Computed values

Si0.5Ge0.5(100)(2×1) with one Cl per dimer atom, after Cl-to-F exchange of 6.5 Cl/nm², removal of one surface atom as SiF4(g), A = 1.23 nm² per surface cell; rev-vdW-DF2//r2SCAN+rVV10 (remark: not checked against measurements; a rebuilt layer, which a real surface needn't reach; an upper bound; one random arrangement of the alloy); lowest-energy removal cost among the sites examined, any ligands taken off the surface: 1.84 eV
homogeneous gas reaction in which Ru(CO)4 oxidatively adds SiH2Cl2 to afford Ru(SiH2Cl)Cl(CO)4; ωB97X-D3(BJ); Hirshfeld partial charge on the Ru atom of the first reactant: 0.13 e; length of the reacting Si–Cl bond in the second reactant: 2.04 Å; Mayer bond order of the second reactant's reacting silicon–chlorine bond: 1.18; Hirshfeld charge of the silicon atom in the second reactant: 0.35 e
TiN(100) (clean surface), N atom (bonded to 2 C and Hf) of intact adsorbed Hf(NMe2)4, adsorbed at a surface density of 0.86 × 10¹⁴ per cm²; r2SCAN ΔSCF on r2SCAN+rVV10 geometries (remark: its lab check passed, but had no case like this; the hole is probably overscreened in this small cell; a charge-transfer final state, so the main line may lie higher); N 1s core-level binding energy (CLBE, Fermi-level reference, aligned to one measured peak): 398.96 eV; N 1s chemical shift referenced to the substrate's own N 1s line: 1.74 eV; N 1s final-state shift vs. the substrate line: 1.72 eV
Ti(NMe2)4 adsorbed on bare Cu(111), associative (non-dissociative) adsorption at 0.67 nm⁻²; r2SCAN+rVV10; net atoms-in-molecules (Bader) charge on the adsorbate: 0.08 e; change in work function on adsorption (ΔΦ): -1.48 eV
a single Cu adatom on Co(0001) with Ge in a quarter of its top layer; RPBE (remark: the added element's arrangement is assumed); shortest interatomic distance to Co at the top of the lowest hopping barrier: 2.33 Å; zTS − z_top(clean) for the lowest-barrier hop: 1.72 Å; q_Bader(TS), lowest-barrier hop: 0.04 e; absolute Hirshfeld spin moment of the adatom at the saddle point of the easiest hop: 0.01 Bohr magnetons
MoI adsorbed on Si-terminated tetragonal MoSi2(112); r2SCAN+rVV10//rev-vdW-DF2 (remark: the same calculation in rev-vdW-DF2 missed its lab check); formation energy, ΔE_form, using solid Mo, HI gas and H2 gas as references: -1.82 eV
pristine p(2×2)-reconstructed Ge(100) with buckled dimers, surface Ge atom (bonded to 3 Ge, and to Al of the adsorbate; 0.2 Å below the adsorbate-free surface's top heavy atom; one of 2 alike) beside reacted AlMe2Cl (split into CH3AlCl (on Ge) and CH3 (on Ge)), adsorbed at a surface density of 0.78 × 10¹⁴ per cm²; r2SCAN+rVV10 (remark: other products may be lower); length of the shortest germanium–germanium bond: 2.47 Å; largest bond length d(Ge–Ge): 2.51 Å; Ge–Al(ads) bond length: 2.57 Å
amorphous indium-gallium oxide (1:1 In:Ga), O atom (bonded to 2 In and 1 Ga; 3.91 Å from the defect) at an O vacancy holding two H (charge 0; as two H on metals; the missing O was bonded to 1 In and 2 Ga; nearest metals Ga at 1.9 Å, Ga at 2.0 Å, In at 2.2 Å, In at 3.2 Å and Ga at 3.2 Å); r²SCAN (remark: not checked against measurements; a learned potential made the glass; with the core hole its sign may differ); O 1s binding energy shift in the initial-state approximation, relative to the O mean in the pristine film: -0.24 eV; O 1s binding energy shift without final-state effects, relative to the same atom in the absence of the defect: -0.02 eV
Ti-for-Ta substitution in amorphous TaN, averaged over the different sites; r²SCAN (remark: not checked against measurements; a learned potential made the glass; sites were chosen for an easy hop of the host's atom); impurity–vacancy binding energy with a neighboring V_Ta (positive values mean attraction): -0.04 eV; hopping barrier to a neighbouring vacant Ta site: 1.04 eV; Q − Q_self for the vacancy hop, with Ta as the self-diffusing atom (barrier difference less binding): -0.50 eV
adatom of silicon on the FeB-type HfSi(110) surface terminated by both Hf and Si atoms, without surface reconstruction; RPBE (remark: the same calculation in r2SCAN missed its lab check on pure metals' adatoms; another, rearranged cut of this plane is lower; this ideal face wouldn't be stable in equilibrium); barrier height for migration along the [001] direction: 1.24 eV; diffusion barrier Em perpendicular to [001]: 1.44 eV
1 ML H(fcc)/Ru(0001), reaction Ru(EtCp)2 → Ru(EtCp)* + EtCp* (Ru(EtCp)2 = bis(ethylcyclopentadienyl)ruthenium), surface cell area 1.01 nm², p = 10 Pa; transition-state theory on r2SCAN+rVV10 (remark: this method missed its lab check on sticking probabilities; another reaction may be faster; crowded by its periodic images; the saddle may be that of another motion; with estimated vibrations); log10 of the first-order pre-exponential factor for reaction of the adsorbed species in s⁻¹ at 250 °C: 12.1; log10 k_fwd (k_fwd in s⁻¹, adsorbed reactant) at 250 °C: -7.1
Si–Cl bond cleavage in Si(OH)3-Cl by OH⁻ in aqueous solution, with 3 extra water molecules treated explicitly, 1 mol L⁻¹ etchant, direct pathway involving no adduct; LC-ωPBE-D3(BJ)/SMD//B3LYP-D4 (remark: this method missed its lab check); activation free energy at 25 °C (largest rise from the reactants or any earlier minimum): 39.3 kJ mol⁻¹; log10 of the Eyring rate constant per bond (s⁻¹) at 25 °C and 1 M etchant: 5.9
amorphous indium-zinc oxide (2:1 In:Zn), Zn atom (bonded to 4 O; 3.04 Å from the defect) at an O vacancy holding one H (charge +1; as H on metal; the missing O was bonded to 2 In and 2 Zn; nearest metals In at 2.1 Å, Zn at 2.2 Å, Zn at 2.6 Å, In at 2.6 Å and Zn at 3.3 Å); HSE06 on r2SCAN geometries (remark: such values missed their lab check; a learned potential made the glass; the sign means little, as η is near 1); C_Q (e²qQ/h) of ⁶⁷Zn: 23.3 MHz
rock-salt-structured MgO with Mg-site Be substitution (1 in 16 f.u.), (001) thin film at a biaxial misfit strain of +2%, Cm symmetry, a ≤ b in pseudocubic notation; PBEsol on r2SCAN+rVV10 geometries (remark: this method missed its lab check); clamped-ion permittivity ε∞,a: 3.23; b-axis optical permittivity: 3.23; optical dielectric constant along the c axis: 3.16
reaction Co(tmeda)Cl2(g) + 3 SiH2Cl2(g) → CoSi2(s) + tmeda(g) + SiCl2(g) + 6 HCl(g), tmeda: tetramethylethylenediamine; ωB97M(2) with measured sublimation enthalpies and rev-vdW-DF2's formation energy of the solid (remark: the same calculation in ωB97M-V missed its lab check); heat of reaction at 298 K (ΔH): 4.43 eV
a-Si3N4 with 4.3 NH2/nm² and 4.3 NH/nm², reaction N-H* + PH2(tBu) → N-PH(tBu)* + H2 (PH2(tBu) = (tert-butyl)phosphine), slab cell with a surface area of 1.16 nm²; r2SCAN+rVV10 (remark: not checked against measurements; its edge-sharing tetrahedra may be unusually reactive; one patch of a glass that a learned potential made; the slab has a lower form); energy of the adsorbed products relative to the separated reactants: -0.12 eV; ΔE_rxn (separated reactants → separated products): -0.03 eV; desorption energy of the gaseous by-product: 0.08 eV